Simulation summary

SrGe (strontium germanide) (P21/m, monoclinic) by r2SCAN -> density of states within about 0.4 eV of the Fermi level 0.361 states/eV per atom